Formula & Theory & Remark & Result \\
\hline
I4/mmm In(001) on I4/mmm TiH2(112) & r²SCAN+rVV10 & - & ideal work of separation 1.44 J m⁻²; shortest interfacial contact distance 2.33 Å; work function difference (film minus the substrate) 0.72 eV \\
PtAl(100) (P2_13) contact to RbI(100) (Fm-3m) & r²SCAN+rVV10 with HSE06 band edges & this method failed a lab check: a barrier's change between two metals on one substrate & φ_Bn 1.92 eV; φ_Bp 2.69 eV \\
GaAs0.3125Sb0.6875–In0.625Al0.375As heterointerface on a (110) InP substrate & HSE06 + spin-orbit coupling & - & conduction band offset ΔE_c (positive if lower in the first layer) -0.281 eV; valence band offset ΔE_v (positive if lower in the second layer) 0.749 eV; calculated band gap E_g of the first layer 0.693 eV; calculated band gap E_g of the second layer 1.162 eV \\
In(101)/LiF(110) (rock salt structure) interface & r²SCAN+rVV10 & - & interfacial separation 2.83 Å \\